Computed values

According to WC, Ga4B2N4AsP (space group Cm) (remark: doubtful) has a m_e* of 0.33 m_e. According to hybrid DFT (HSE06), monoclinic Y6P3TeS2 (space group C2/m, #12) (+2.25% shear strain between [100] and [010]) has a theoretical energy gap of 0.00 eV. At the DFT (PBEsol) level, triclinic MoLuO4Br (space group P-1, #2) (+1.6% uniaxial strain along [001]) shows a lowest Γ-point phonon frequency excluding acoustic modes (imaginary reported as negative) of 49.57 1/cm. At the DFT (r2SCAN) level, Li2Cu (space group P4/mmm) shows a ρ × λ parallel to the c axis of 13.53 10⁻¹⁶ Ω m². According to PET-MAD-S 1.6 (machine-learned potential), rhombohedral Al2B3P4As (space group R3m, #160) has a single-crystal elastic constant C44 of 69.14 GPa, a VRH Poisson's ratio of 0.201, an empirical Vickers hardness estimate of 12.26 GPa, a polycrystalline longitudinal elastic wave velocity v_l of 8.397 km s⁻¹, a shear sound speed (polycrystalline) of 5.137 km s⁻¹ and a Debye temperature from elastic constants of 678.8 K. According to EAM (force field), trigonal Au7Pd2 (space group P-31m, #162) has a cell volume per atom of 16.5 Å³/atom. At the MS-PBEl level, CaAlAsO (space group P63mc) shows a hole eff. mass (directional harmonic avg.) of 0.340 m_e. At the r2SCAN+SOC level, tetragonal Sn2ZnY (space group P4/nmm, #129) (+1% biaxial strain in the (001) plane, other dimensions held) shows a DOS within ~0.2 eV of E_F of 0.373 states/eV per atom, a strain-induced change in total energy of 2.344 meV atom⁻¹ and a mean in-plane stress σ_∥ (positive = tensile) of 1.572 GPa.